Calculated properties

We ran r2SCAN on rhombohedral strontium arsenate (01-18) (R-3m) and found that its surface energy σ is 0.78 J/m².
When the (213) surface of Hf2Ni2AlSb (I-42d) (no spin) is calculated with r2SCAN (remark: may be polar), the surface energy σ is 2.10 J/m².
We ran r2SCAN on orthorhombic Zr2Ti3N6 (100) (Cmmm) and found that its surface energy σ is 1.03 J/m².
We ran r2SCAN on cubic ZnAl3 (100) (Pm-3m) and found that its surface energy σ is 1.01 J/m².